Calculated properties

With LAK on r2SCAN geometries, we obtain for a Ga atom (bonded to 4 O; 3.47 Å from the defect) at an O vacancy (charge +2; the missing O was bonded to 1 In, 1 Ga and 1 Zn; nearest metals Zn at 2.1 Å, In at 2.5 Å, Ga at 3.0 Å, Ga at 3.1 Å and Ga at 3.5 Å) in a-InGaZnO<sub>4</sub> (cooling rate 270 K/ps) (remark: such values missed their lab check; a learned potential made the glass) a C_Q(⁷¹Ga) of -22.6 MHz.